DFT results

Within RPBE//r2SCAN+rVV10, the reaction O-AlEt2* + O3 → O-AlEt(OOOEt)* (oxidant's insertion; following O-H* + AlEt3 → O-AlEt2* + C2H6; the grafted Al is bonded to one O and one OH of the surface) on hydroxylated (0001) surface of α-Al2O3 with a bridging OH density of 15.3 nm⁻² (A = 1.37 nm² per surface cell) (remark: not checked against measurements) is found to have a reaction energy relative to the separated reactants of -2.96 eV.
Within r2SCAN+rVV10, a (001) superlattice of perovskite SrTiO3 and SrZrO3 (1 and 3 cation planes in turn, stress-free, space group Pc, pseudocubic axes a ≤ b) (remark: not checked against measurements; omits the quantum motion that keeps real SrTiO3 non-polar) is found to have a mean polar displacement Δ_Ti along a of 0.153 Å, an avg. Ti polar shift ∥ b of 0.153 Å and a mean polar off-centring of titanium along the c axis of 0.003 Å.
Within r2SCAN ΔSCF, an In atom (with a share of the trapped electrons; neighbours O at 2.16, 2.18, 2.22, 2.33 and 2.50 Å; nearest metal In at 2.90 Å; 1.94 Å from the defect) at an O vacancy (charge 0; the missing O was bonded to 3 In; nearest metals In at 1.9 Å, In at 1.9 Å, In at 2.5 Å, In at 3.0 Å and Ga at 3.4 Å) in amorphous oxide with a metal composition of In:Ga:Zn = 3:2:1 (remark: not checked against measurements; a learned potential made the glass) is found to have an In 3d core-level binding energy shift relative to the In average in the defect-free film of -0.29 eV.
Within r2SCAN+rVV10//rev-vdW-DF2, CH2OH adsorbed on the (111) surface of Ir precovered with 2.5 Me-amd per nm² (1.61 nm² cell, Me-amd: N,N'-dimethylacetamidinate) (remark: the same calculation in rev-vdW-DF2 missed its lab check on clean surfaces; the clean surface's cell may differ in width) is found to have a shift in adsorption energy vs. the clean surface (positive if weaker) of 0.20 eV.
K interstitial in a-Al3O3N (total charge +1, E_F halfway between the band edges, sample mean over cells with the metal at each cell's lowest-energy site) was studied in DFT (r2SCAN) (remark: not checked against measurements; a learned potential made the glass; the glass settled further in some cells), where its insertion energy relative to bulk K equals -0.13 eV and its solution energy (atomic K reference) equals -0.98 eV.
Within hybrid DFT (HSE06), a substitutional Tc impurity at the Ga site in InGaZnO4 [P2/m] (Ga and Zn ordered in rows, charge 0, spin 2, about Cs symmetry, nucleus: Tc with 5 O at 2.00 to 2.20 Å, part of the defect and with the most spin) (remark: transition-metal guests' couplings missed their lab check; the orbital term is left out, and may be large) is found to have an isotropic hyperfine coupling constant a_iso of ⁹⁹Tc of -237 MHz and a ⁹⁹Tc dipolar hyperfine constant b (A∥ = a + 2b) of -28.2 MHz.
Within DD-PBE0 on HSE06 geometries, a pair made of a substitutional Sc impurity at the Al site and a missing N atom in AlN (charge -2, spin 1/2, about C1 symmetry, nucleus: Sc with 3 N at 2.13 to 2.18 Å, part of the defect and with the most spin) (remark: not checked against measurements; the sign means little, as η is near 1) is found to have a scandium-45 quadrupole coupling constant (QCC) of -10.0 MHz.
The V_C–N complex in V2AlC [P6_3/mmc] (N coordinated by 6 V, vacancy formation energy included, N referenced to N2 gas and removed C to elemental C) was studied in r2SCAN+rVV10 on rescaled r2SCAN geometries (remark: not checked against measurements), where its solution energy without ZPE correction equals -1.37 eV and its ΔE_sol (with r2SCAN ZPE correction) equals -1.34 eV.
Within rev-vdW-DF2, RuCl4 adsorbed on Ru/Si-terminated CsCl-type RuSi(110) precovered with 7.2 CH3 per nm² (in-plane cell area 0.97 nm²) (remark: the surface itself rearranges; the layer rearranges into a higher form than its reference, and a lower one may exist) is found to have an adsorbate net charge from Bader charge analysis of -1.20 e, a work-function difference between the surface with and without the adsorbate of 0.57 eV and a largest harmonic frequency of the adsorbed species of 334 1/cm.
Triangle-shaped islands containing 15 Co adatoms each on a (0001) terrace of Co [P6_3/mmc] (non-reconstructed, each a single atomic layer continuing the substrate stacking, 6×6 surface unit cell, one A-step terminated (square microfacets), one B-step terminated (triangular microfacets)) was studied in DFT-PBEsol (remark: not checked against measurements; includes the corners and the periodic images), where its island energy difference ΔE (A-type minus B-type steps) equals 691 meV and its A-step minus B-step island energy, normalised by the perimeter length in interatomic spacings equals 42.1 meV.
Within r2SCAN+rVV10, the reaction Ge(hfac)* + Hhfac(g) → Ge(hfac)2* + H* (on O) at a top Ge atom (originally bonded to 5 O) on pristine rutile GeO2(110) (surface area of 1.43 nm² per cell) (remark: not checked against measurements; a state may be metastable; sensitive to the slab's thickness) is found to have a reaction energy of the ligand's uptake of 0.33 eV.
the reaction Ti(NH3)CpCl3* → Ti(HCl)(NH2)CpCl2* on N/Ti-terminated TiN(100) was studied in RPBE//rev-vdW-DF2 (remark: this method puts whole depositions too far uphill), where its energy change of the surface reaction, each species adsorbed on its own equals 1.54 eV.
Within DFT (r2SCAN), C_O with added H near the a-Al2O3/a-InGaZnO4 interface (depth in a-InGaZnO4 = 0.1 Å, relative to interface 2) (remark: one site in one model; one charge is only metastable; the glass itself may hold the carrier; its depth differs with its charge; the same calculation in HSE06 missed its lab check) is found to have a thermodynamic transition level ε(0/-1) relative to the valence band maximum of amorphous InGaZnO4 of 1.62 eV.
Within DFT-PBEsol, the band of the rock of CH3 bonded to N (mixed with the Ta-N stretch of N bonded to two C, Ru and Ta; the 4th highest in wavenumber of 4 such; one mode per cell) at the reacting site after the step Ta(NMe2)5 → Ta(NMe2)4* + NMe2* on bare Ru(0001) (1.0 nm² cell) (remark: not checked against measurements; another conformer than in r2SCAN+rVV10; the product may have lower forms) is found to have an absolute IR intensity A per cell (E-field perpendicular to the surface) of 0.0 km/mol.
Within hybrid DFT (HSE06), Ga on Zr's site next to a vacancy of O in monoclinic ZrO2 [P21/c] (charge 0, spin 1/2, on the O site with 3 Zr at a mean 2.09 Å, about C1 symmetry, nucleus: Zr with 7 O at 2.06 to 2.29 Å, 3.4 Å from the atom with the most spin) (remark: this charge is never the stable one) is found to have a net unpaired spin inside the atomic Voronoi polyhedron of 0.007 electrons, a N_s↑ − N_s↓ in the atom's PAW sphere of 0.002 electrons and a d contribution to the site's PAW-sphere spin magnetisation of 0.005 electrons.
An O atom (bonded to 3 Si at 1.70 to 1.83 Å; 4.1 Å from the defect's centre; 2.0 Å into the amorphous SiO2 from the interface) at an O vacancy (charge +2; 3.1 Å into the amorphous SiO2 from the interface) in a stack of amorphous Al2O3/amorphous SiO2 heterostructure was studied in r2SCAN ΔSCF on HSE06 geometries (remark: atoms' shifts narrowly missed their lab check; one small model of the interface; atoms move off their sites), where its change in the same atom's O 1s binding energy on introducing the defect equals 2.51 eV.
Within ωB97M-V//ωB97X-D3(BJ), the product complex of the gas-phase oxygen transfer WCp2 + N2O → WOCp2 + N2 (2S+1 = 3) (remark: not checked against measurements; strong spin-orbit coupling is left out) is found to have an enthalpy relative to the separated reactants at 298 K of -285.7 kJ/mol.
the gas-phase dissociation Y(OH)(OiPr)2⁻ → Y(OiPr)2⁻ + OH was studied in ωB97M-V//ωB97X-D3(BJ) (remark: not checked against measurements), where its ΔE_diss(0 K) equals 4.83 eV.
the reaction Si2Cl6* → SiCl2SiCl3* + Cl* on Si-terminated IrSi(011) (axes b < a < c) precovered with 10.2 P per nm² (1.57 nm² cell) was studied in harmonic transition-state theory on RPBE//rev-vdW-DF2 (remark: the saddle has no imaginary mode on a rigid slab; DFT didn't follow the whole path; the reactant is unbound in this method, so this means little), where its log10 k_f(200 °C) in s⁻¹ equals 1.7, its log10 k_f(300 °C) in s⁻¹ equals 3.6 and its log10 k_f(400 °C) in s⁻¹ equals 4.9.
Within r2SCAN+rVV10//rev-vdW-DF2, the reaction Al(CH3)2Cl* → Al(CH3)Cl* + CH3* on Al-terminated γ-TiAl(110) precovered with 17.5 Al per nm² (1.37 nm² cell) (remark: the same calculation in rev-vdW-DF2 missed its lab check on clean surfaces' barriers; the barrier may be too high, as the path starts above the reactants' lowest state; the slab's lower magnetic state isn't used) is found to have a saddle-point energy with respect to the gaseous reactant of -0.65 eV and a transition-state destabilisation relative to the clean surface, both energies referenced to the gas (positive = less stable) of 0.73 eV.
Within DFT (r2SCAN), an interstitial Mn atom in OSG (SiCOH) with two methyl groups per three Si atoms (q = 0 e, averaged over the simulation cells) (remark: the glass is a bond-switching model) is found to have a Bader charge of Mn at the migration saddle point of 0.56 e, a total magnetic moment at the transition state of migration of 5 Bohr magnetons, a nearest-neighbor distance of Mn at the transition state of migration of 1.63 Å and a glass strain energy at the top of the migration barrier of 2.02 eV.
the gas-phase addition Mo((CH3)3CN)2Cl2 + SiH4 → MoH(SiH3NC(CH3)3)((CH3)3CN)Cl2 was studied in transition-state theory with Eckart tunneling on PBE0-D3(BJ)//ωB97X-D3(BJ) (remark: not checked against measurements; may be far slower at low pressure), where its log10 k at 100 °C (high-pressure limit, k in cm³ molecule⁻¹ s⁻¹) equals -24.3, its log10 k at 200 °C (high-pressure limit, k in cm³ molecule⁻¹ s⁻¹) equals -22.2, its log10 k at 300 °C (high-pressure limit, k in cm³ molecule⁻¹ s⁻¹) equals -20.8 and its log10 k at 400 °C (high-pressure limit, k in cm³ molecule⁻¹ s⁻¹) equals -19.8.
Within r2SCAN+rVV10, the reaction O-H* + W(NtBu)2(NMe2)2 → O-W(NtBu)(NHtBu)(NMe2)2* (addition across a double bond) on α-cristobalite SiO2(101) with a single-silanol density of 4.9 nm⁻² (in-plane supercell area of 1.63 nm²) (remark: not checked against measurements) is found to have a reactant E_ad (negative for exothermic adsorption) of -1.17 eV, a reaction energy relative to the separated reactants of -1.57 eV and a ΔE_rxn relative to the separated reactants, best site found of -1.77 eV.
Within RPBE//rev-vdW-DF2, dissociation of adsorbed Si2Cl6 into 2 SiCl3* on the Si-terminated (111) surface of C54-TiSi2 precovered with 3.7 CH3CH(CH3)O nm⁻² (in-plane cell area 1.36 nm²) (remark: the barrier may be too high, as the path starts above the reactants' lowest state; the surface itself rearranges; the layer rearranges into a higher form than its reference, and a lower one may exist; only an estimate, as no saddle converged) is found to have a saddle-point energy with respect to the gaseous reactant of 3.28 eV.
The reaction Si-O + HCl → Si-Cl + H-O of one molecule with one Si-O bond in non-crystalline MgSiO3 (one 1.57 Å Si–O bond chosen for a low transition state, attacked Si bonded to 4 O, leaving O bonded to 1 Si and 1 Mg at 117° to the bond, in the product) was studied in r2SCAN+rVV10 (remark: a learned potential made the glass; other bonds change too; the molecule splits at another bond first; the attacked bond doesn't fully break), where its q_Bader(attacked Si) equals 3.20 e, its Bader charge q(O) of the leaving atom equals -1.49 e, its Bader charge q of the Cl from the incoming molecule equals -0.81 e and its q_Bader(transferred H) equals 0.65 e.
Os on Si's site in β-Si3N4 [P63/m] (charge +2, spin 1, about Cs symmetry, nucleus: Si with 4 N at 1.71 to 1.79 Å, 3.1 Å from the atom with the most spin, mean of 2 alike) was studied in r2SCAN on HSE06 geometries (remark: the ground state is unsure), where its net unpaired spin inside the atomic Voronoi polyhedron equals 0.010 electrons.
Within hybrid DFT (HSE06), As on Si's site next to F on C's site in 4H-SiC [P63mc] (4H polytype, charge +1, spin 1/2, on the hexagonal site of Si and the quasi-cubic site of C, about C1 symmetry, nucleus: Si with 3 C at 1.86 to 1.88 Å, with the most spin) (remark: the isotropic part lacks core polarization) is found to have an isotropic HFCC of ²⁹Si of -408 MHz and a ²⁹Si dipolar hyperfine coupling T (A∥ = a_iso + 2T) of -60.5 MHz.
Within LC-ωPBE-D3(BJ)/SMD//B3LYP-D4, the aqueous cleavage of the Si-F bond of Si(SiH3)3-F (a cluster model of silicon after a halogen's etch) by acid hydrolysis with H3O⁺ (2 further explicit waters, etchant at 1 mol/L, direct path with no adduct) (remark: this method missed its lab check; probably too high, as the hydronium must stay beside the bond) is found to have a Gibbs free energy of association of the separated reactants into the reactant complex at 25 °C of 31.6 kJ/mol, a Gibbs energy at 25 °C of the activated complex (forming Si···O, breaking Si···F, transfer of H) minus that of the isolated reactants of 75.3 kJ/mol and a Gibbs free energy change from the separated reactants to the product complex at 25 °C of 63.6 kJ/mol.
Within one-shot HSE06 on r2SCAN+rVV10 orbitals and geometries, a free-standing (100) film of 6 cation layers cut from polar orthorhombic (Pca21) HfO2 (polar axis c, 1×2 cell, bare, doped with 1 Nb for Hf and 1 N for O per 51 Å² cell, dopants in the second cation layer) (remark: the same calculation in r2SCAN+rVV10 missed its lab check; the doped film is only metastable; the doped film is only metastable with the dopants in the middle) is found to have a segregation energy from the film center, negative if favorable of -0.183 eV per Nb.
Within r2SCAN with HSE06 band edges, a Li interstitial in Aurivillius-phase SrBi2Ta2O9 [Cmc2_1] (remark: a lower state may be missing) is found to have a maximum stable charge state, q_max of 1 e and a lowest value of q among the stable charge states of 0.00 e.
Within r2SCAN-D4//ωB97X-D3(BJ), the initial complex of AlH(CH3)2 with BBr3 on the gas-phase ligand-exchange pathway to AlH(CH3)Br + BBr2CH3 (multiplicity: singlet) (remark: not checked against measurements) is found to have an enthalpy relative to the separated reactants at 298 K of -130.7 kJ/mol.
6-atom In cluster on the clean buckled-dimer Si(100)-p(2×2) surface (no reaction with the surface) was studied in r2SCAN+rVV10 (remark: this method missed its lab check; the flat form isn't level), where its E(heaped or upright) − E(flat-lying) equals 1.25 eV.